DFT results

DFT (r2SCAN) predicts that C15 EuRh₂ has an imaginary part of the dielectric constant due to interband transitions at 0.5 eV of 74, an imaginary part of the dielectric constant due to interband transitions at 0.75 eV of 61, an imaginary part of the dielectric constant due to interband transitions at 1 eV of 45, an imaginary part of the dielectric constant due to interband transitions at 1.25 eV of 40, an imaginary part of the dielectric constant due to interband transitions at 1.5 eV of 38 and an imaginary part of the dielectric constant due to interband transitions at 2 eV of 24.
DFT (r2SCAN) gives tetragonal La₂Rh₅As₂ [P4/mmm] an imaginary part of the dielectric constant due to interband transitions at 3 eV of 11 and an imaginary part of the dielectric constant due to interband transitions at 5 eV of 7.3.
DFT (r2SCAN) gives tetragonal Sc₂NiAl₈ [P4/mmm] an imaginary part of the dielectric constant due to interband transitions at 3 eV of 18 and an imaginary part of the dielectric constant due to interband transitions at 5 eV of 10.
DFT (r2SCAN) predicts that SrRhZn2 [R-3m] has an imaginary part of the dielectric constant due to interband transitions at 0.5 eV of 68, an imaginary part of the dielectric constant due to interband transitions at 0.75 eV of 35, an imaginary part of the dielectric constant due to interband transitions at 1 eV of 17, an imaginary part of the dielectric constant due to interband transitions at 1.25 eV of 18, an imaginary part of the dielectric constant due to interband transitions at 1.5 eV of 17 and an imaginary part of the dielectric constant due to interband transitions at 2 eV of 16.